Task: estimate the DFT (PBEsol) result for LiRuBr₄ (lithium ruthenium bromide) (space group I-4).
Answer: volume 30.7 Å³/atom